Formula, Space group, Case, Theory, Computed Eg^dir [eV]
SSeZr, "P2₁/m, no. 11", in the unit cell of SnSSe, optB88-vdW, 0.757
In2SeS, P-6m2, +1% biaxial strain in the (0001) plane, PBE0@PBE, 1.736